{"compound": "Rb2PbHgCl6", "space_group": "R-3", "method": "r2SCAN+rVV10", "ab-plane hole mass [m0]": 0.64, "effective mass of holes in the c direction [m0]": 0.73}
{"compound": "Tl3Bi2InS6", "space_group": "C2/m", "method": "r2SCAN+rVV10", "hole effective mass m_h* at 8° from the (001) normal [m0]": 0.54, "m_h at 8° to [100] [m0]": 1.1, "b-axis hole effective mass [m0]": 1.1}
{"compound": "CdI2-type MgI2", "space_group": "P-3m1", "method": "r2SCAN+rVV10", "ab-plane hole mass [m0]": 2.9, "effective mass of holes in the c direction [m0]": 0.58}
{"compound": "Tl4SmY3S8", "space_group": "R-3m", "method": "r2SCAN+rVV10", "ab-plane hole mass [m0]": 0.58, "effective mass of holes in the c direction [m0]": 0.21}
{"compound": "CsBSe2", "space_group": "C2/c", "method": "r2SCAN+rVV10", "effective mass of holes in the c direction [m0]": 0.77, "m_h* (⊥ bc plane) [m0]": 1.2}
{"compound": "LuBi(BO3)2", "space_group": "R-3", "method": "r2SCAN", "ab-plane hole mass [m0]": 1.8, "effective mass of holes in the c direction [m0]": 3.0}
{"compound": "LiRaSb", "space_group": "P63/mmc", "method": "r2SCAN+rVV10", "ab-plane hole mass [m0]": 0.49, "effective mass of holes in the c direction [m0]": 0.60}
{"compound": "CoSO4·H2O", "space_group": "C2/c", "method": "r2SCAN+U", "b-axis hole effective mass [m0]": 4.2, "hole effective mass m_h* at 3° from the (001) normal [m0]": 5.5, "m_h at 3° to [100] [m0]": 17}
{"compound": "Rb2TlFeF6", "space_group": "P21/c", "method": "r2SCAN+U", "b-axis hole effective mass [m0]": 1.4, "effective mass of holes at 2° to the c-axis [m0]": 1.4, "m_h* (2° from a*) [m0]": 1.7}
{"compound": "body-centered orthorhombic BeH2", "method": "r2SCAN", "m*_h,a [m0]": 1.1, "b-axis hole effective mass [m0]": 1.2, "effective mass of holes in the c direction [m0]": 1.6}
{"compound": "Na3Ce2TiSe6", "space_group": "C2/m", "method": "r2SCAN+rVV10", "m*_h,a [m0]": 32, "b-axis hole effective mass [m0]": 38}
{"compound": "AgAlGe2O6", "space_group": "C2/c", "method": "r2SCAN", "hole effective mass m_h* at 18° from the (001) normal [m0]": 3.3, "m_h at 18° to [100] [m0]": 5.1, "b-axis hole effective mass [m0]": 6.4}
{"compound": "K4Na2AsP", "space_group": "P-6m2", "method": "r2SCAN+rVV10", "ab-plane hole mass [m0]": 2.2, "effective mass of holes in the c direction [m0]": 6.2}
{"compound": "CsNa2InBr6", "space_group": "R3", "method": "r2SCAN+rVV10", "ab-plane hole mass [m0]": 4.2, "effective mass of holes in the c direction [m0]": 10}
{"compound": "RaPb3Se4", "space_group": "Cmmm", "method": "r2SCAN+rVV10", "m*_h,a [m0]": 0.38, "b-axis hole effective mass [m0]": 0.52, "effective mass of holes in the c direction [m0]": 0.65}
{"compound": "ZnTcF6", "space_group": "P-31c", "method": "r2SCAN", "ab-plane hole mass [m0]": 30}
{"compound": "BaSrMn2O5", "space_group": "P4/mmm", "method": "r2SCAN+U", "ab-plane hole mass [m0]": 4.0, "effective mass of holes in the c direction [m0]": 2.3}
{"compound": "Cs2HgGeTe4", "space_group": "I-42m", "method": "r2SCAN+rVV10", "ab-plane hole mass [m0]": 0.89, "effective mass of holes in the c direction [m0]": 0.86}
{"compound": "LiAgPu2S4", "space_group": "P2/m", "method": "r2SCAN", "b-axis hole effective mass [m0]": 0.25, "effective mass of holes at an angle of 2° to [101] [m0]": 0.59, "effective mass of holes at an angle of 7° to [10−1] [m0]": 9.2}
{"compound": "In(IO3)2(OH)·H2O", "space_group": "P-1", "method": "r2SCAN+rVV10", "effective mass of holes at an angle of 15° to [11−1] [m0]": 4.2, "effective mass of holes at an angle of 9° to [111] [m0]": 9.8, "effective mass of holes at an angle of 15° to [1−10] [m0]": 21}
{"compound": "SrPdPuO6", "space_group": "P-31c", "method": "r2SCAN", "ab-plane hole mass [m0]": 30}
{"compound": "Ca(OH)At", "space_group": "C2/m", "method": "r2SCAN", "b-axis hole effective mass [m0]": 0.29, "m_h* (2° from a*) [m0]": 3.9, "effective mass of holes at 2° to the c-axis [m0]": 5.6}
{"compound": "Ca6MoO8", "space_group": "I4/mmm", "method": "r2SCAN+U", "ab-plane hole mass [m0]": 38}
{"compound": "FeAlTeO6", "space_group": "P-31c", "method": "r2SCAN+U", "ab-plane hole mass [m0]": 4.9, "effective mass of holes in the c direction [m0]": 1.9}